First-principles data

Compound	Symmetry	System	Functional	Remark	Formation energy [eV]
cubic barium metatitanate	Pm3̄m	neutral barium vacancy defect, relative to the pure elements, supercell of 40 atoms	DFT (LDA)	-	9.51
ordered CdS₀.₅Se₀.₅	P4/mmm	neutral antisite sulfur on the selenium sublattice, relative to the pure elements, supercell of 32 atoms	PBE+D3	doubtful: it includes the strain energy of another functional's geometry	-0.30